The (211) surface of Mg17Ga12 (I-43m) was studied in r2SCAN, where its specific surface energy equals 0.7 J/m².
Within r2SCAN, C$_{3}$MgN$_{2}$Ti$_{4}$ (R$\bar{3}$m, #166) is found to have a r2SCAN square-wire resistivity ρ (w = 8 nm, T = 300 K) of 31.4 micro-ohm cm.
Bi$_{3}$Cl$_{10}$O$_{10}$Y$_{7}$ (Pm, #6) was studied in r2SCAN, where its D$_{calc}$ equals 5.37 g/cm³, its E$_{compound}$ − E$_{competing}$ phases equals 13 meV per atom and its cohesive energy E$_{c}$ equals 5.39 eV per atom.
AgF$_{4}$Y (Pnma, #62) was studied in HSE06, where its calculated smallest valence-to-conduction band separation at the same k-point equals 4.39 eV and its calculated band gap with SOC equals 4.31 eV.
The (210) surface plane of AgCa$_{3}$O (Pm$\bar{3}$m, #221) was studied in r2SCAN, where its work function equals 2.8 eV.
Within r2SCAN, the (0001) surface of HfS2 (P-3m1) is found to have a specific surface energy of 0.0 J/m².
Cu$_{3}$PS$_{2}$Se$_{2}$ (P$\bar{4}$2$_{1}$m, #113) was studied in r2SCAN, where its total magnetic moment per atom equals 0.0 μB/atom.
AsSn (Pbam, #55) was studied in r²SCAN+rVV10 (remark: with most of the surface rearranged), where its average surface energy of the equilibrium crystal shape equals 0.56 J/m², its largest {hkl} Wulff area fraction equals 33 %, its Wulff shape flatness equals 1.64, its elongation of the equilibrium crystal shape equals 1.15, its equilibrium morphology sphericity equals 0.89 and its energy of formation of a 5 nm nanocrystal equals 0.094 eV per atom.
Within PBEsol, the (001) surface of SmPd2Pb (Pmma) is found to have a work function of 3.9 eV.
B$_{8}$Ge$_{2}$Hf$_{5}$ (P$\bar{6}$m2, #187) was studied in PBEsol, where its mean atomic volume equals 12 Å³/atom.
Mo$_{3}$O$_{8}$ (P2$_{1}$/m, #11) was studied in r²SCAN+U, where its largest site-resolved magnetic moment equals 0.42 μB, its μ$_{0M}$ equals 0.00 T and its energy change from FM to the most stable non-FM ordering equals -6 meV per magnetic atom.
Al$_{4}$CoIr$_{2}$Pt$_{2}$ (I4/mmm, #139) was studied in r2SCAN (remark: the magnetic order is undecided), where its largest site-resolved magnetic moment equals 0.83 μB, its μ$_{0M}$ equals 0.06 T, its magnitude of the spin polarization at the Fermi level equals 4 % and its energy change from FM to the most stable non-FM ordering equals -1.4 meV per magnetic atom.
F$_{4}$Na$_{2}$Zn (Fd$\bar{3}$m, #227) was studied in r2SCAN, where its wavenumber of the most intense Raman band in the region above 50 cm⁻¹ equals 488 1/cm, its differential Raman cross-section per unit volume of the most intense peak above 50 cm⁻¹ equals 9.8 10⁻⁹ per cm and steradian, its differential Raman cross-section per unit volume summed over all non-LO lines above 50 cm⁻¹ equals 16.1 10⁻⁹ per cm and steradian, its area fraction of the strongest peak in the Raman spectrum equals 61 % and its highest zone-centre vibrational wavenumber excluding the longitudinal-optical (LO) shift equals 488 1/cm.
Within r²SCAN+rVV10, the (20$\bar{2}$1) surface plane of wurtzite MgTe (P6$_{3}$mc, #186) (remark: perhaps lowered by a distortion) is found to have a specific surface energy of 0.6 J/m².
Ag$_{7}$Nb$_{8}$O$_{24}$ (R3, #146) was studied in r2SCAN (remark: the magnetic order is undecided), where its total magnetic moment per atom equals 0.0 μB/atom.
Within HSE06, GaInO$_{6}$Te (P4$_{2}$nm, #102) is found to have a calculated smallest valence-to-conduction band separation at the same k-point of 2.72 eV and a calculated band gap with SOC of 2.72 eV.
Within r2SCAN, RaCd30S31 (R-3) is found to have a K$_{0}$ of 78 GPa.
Within r²SCAN+rVV10, Cs3K3Ba4Ta2O12 (C2/m) is found to have a shear modulus G of 32 GPa and a Young's modulus (Y) of 82 GPa.
The (021) surface plane of Ba$_{2}$Pd$_{3}$ (Cmce, #64) was studied in r2SCAN, where its work function equals 1.9 eV.
HfO$_{8}$Si$_{2}$Zr (I$\bar{4}$m2, #119) was studied in r2SCAN, where its D$_{calc}$ equals 5.78 g/cm³, its E$_{compound}$ − E$_{competing}$ phases equals 0 meV per atom and its cohesive energy E$_{c}$ equals 7.11 eV per atom.
Within r2SCAN, Hg3Al2C (P63/mmc) is found to have a mean atomic volume of 17 Å³/atom.
Within r2SCAN, GaGe$_{5}$Ta$_{3}$ (C2, #5) is found to have a shear modulus G of 121 GPa and a Young's modulus (Y) of 291 GPa.
The (011) surface plane of α-O$_{4}$SZn was studied in r2SCAN, where its specific surface energy equals 0.5 J/m².
Within r2SCAN, GaZrF7 (P21) is found to have a D$_{calc}$ of 4.42 g/cm³, an E$_{compound}$ − E$_{competing}$ phases of 12 meV per atom and a cohesive energy E$_{c}$ of 5.16 eV per atom.